{"formula": "Li₂HgSnSSe₃", "sg": "Cm", "xc": "r2SCAN", "volume [Å³/atom]": 25}
{"formula": "C₆H₂F₄ (tetrafluorobenzene)", "sg": "P2₁/c", "xc": "M05-2X", "computed smallest direct gap [eV]": 8.177}
{"formula": "La-Cu compound LaCu", "sg": "P6₃/mmc", "xc": "PBEsol", "elastic constant C33 [GPa]": 19.22, "elastic constant C44 [GPa]": 17.20, "Poisson's ratio (Hill average)": 0.302, "longitudinal speed of sound in a polycrystal [km/s]": 2.533, "transverse speed of sound in a polycrystal [km/s]": 1.348, "elastic Debye temperature [K]": 155.4}
{"formula": "Co-Ag-Cu compound Co₃Ag₄Cu", "sg": "P2/m", "case": "(001) plane strained biaxially by +1.5%", "xc": "EAM (force field)", "volume [Å³/atom]": 15}